DFT results

With r2SCAN+SOC, we obtain for an Ir-for-Pt substitution (10-fold site) in MoPt2Si3 [Pmc2_1] (1 in 8) a ΔE_sub of -0.1 eV.
With r2SCAN, we obtain for a Bi-for-Ta substitution in Ca2Ta2O7 (calcium pyrotantalate) [Fd-3m] (1 in 8) a ΔE_sub of 8.2 eV.
With HSE06, we obtain for a B-for-N substitution (site 6 of 7) in HfN7TiZr5 [Cm] (1 in 21) a ΔE_sub of 2.0 eV.
With PET-OMAD-S (machine-learned potential), we obtain for a Ga-for-Al substitution in Al2NbRu3 [P4/mmm] (1 in 8) a ΔE_sub of 0.6 eV.
Calculations on a P-for-N substitution in chalcopyrite zinc tin nitride (1 in 16) with r2SCAN+D3(BJ)-ATM yield a ΔE_sub of 1.0 eV.
With r2SCAN, we obtain for a Zn-for-Cu substitution in Cu2Pd5Sb [Fmmm] (1 in 8) a ΔE_sub of -1.1 eV.
Calculations on a Pb-for-Ga substitution in Cr4GaW [F-43m] (1 in 4) with LDA (remark: doubtful: it includes the strain energy of another functional's geometry) yield a ΔE_sub of 2.2 eV.
With PBEsol, we obtain for a Ti-for-Hf substitution in HfIr2Y [P4/mmm] (1 in 8) a ΔE_sub of 0.4 eV.
Calculations on a Rh-for-Pt substitution (site 1 of 2) in Pt3S8V [P-3m1] (1 in 9) with HSE06+D3(BJ) yield a ΔE_sub of -0.4 eV.
With MACE-MPA-0+D3(BJ) (machine-learned potential), we obtain for a Mg-for-Na substitution in AsNaSSe [Cc] (1 in 8) a ΔE_sub of -0.8 eV.
Calculations on a Pb-for-In substitution (next to 1 As and 3 P) in As5Ga4In2P [P3m1] (1 in 8) with r2SCAN+rVV10 yield a ΔE_sub of 1.6 eV.
With PET-MAD-S 1.6 (machine-learned potential), we obtain for an I-for-Te substitution (site 1 of 5) in Hf3Se3Te5Zr [P3m1] (1 in 20) (remark: doubtful: it includes the strain energy of another functional's geometry) a ΔE_sub of -0.4 eV.